Computed values

formula & symmetry & method & result \\
\hline
TiCu2Ge & P4/mmm & DFT-PBEsol & c33 187.9 GPa; c44 73.47 GPa; νH 0.310 \\
IrRh4 & R-3m & DFT-PBEsol & c33 610.0 GPa; c44 167.8 GPa; νH 0.251; longitudinal wave velocity of the polycrystalline aggregate 6.195 km/s; polycrystalline shear wave velocity 3.572 km/s; θD from elastic constants 494.6 K \\
LaPdAgSn2 & P4/nmm & DFT-PBEsol & c33 125.7 GPa; c44 33.38 GPa; νH 0.350; longitudinal wave velocity of the polycrystalline aggregate 3.937 km/s; polycrystalline shear wave velocity 1.889 km/s; θD from elastic constants 222.8 K \\
SrCaCr2O8 & I-4m2 & DFT-PBEsol & c33 181.5 GPa; c44 27.73 GPa; νH 0.343; longitudinal wave velocity of the polycrystalline aggregate 5.429 km/s; polycrystalline shear wave velocity 2.653 km/s; θD from elastic constants 364.8 K \\
AuAg4 & R-3m & DFT-PBEsol & c33 198.9 GPa; c44 27.89 GPa; νH 0.374; longitudinal wave velocity of the polycrystalline aggregate 3.781 km/s; polycrystalline shear wave velocity 1.695 km/s; θD from elastic constants 222.7 K \\
Sc2ZrN3 & P-3m1 & DFT-PBEsol & c33 449.8 GPa; c44 177.1 GPa; νH 0.198; longitudinal wave velocity of the polycrystalline aggregate 9.220 km/s; polycrystalline shear wave velocity 5.656 km/s; θD from elastic constants 827.2 K \\
Mg4Pt2GaGe & P-6m2 & DFT-PBEsol & c33 165.5 GPa; c44 51.79 GPa; νH 0.249; longitudinal wave velocity of the polycrystalline aggregate 4.840 km/s; polycrystalline shear wave velocity 2.800 km/s; θD from elastic constants 356.1 K \\
Ti2VIr3 & P4/mmm & DFT-PBEsol & c33 393.7 GPa; c44 89.11 GPa; νH 0.343; longitudinal wave velocity of the polycrystalline aggregate 5.256 km/s; polycrystalline shear wave velocity 2.567 km/s; θD from elastic constants 354.3 K \\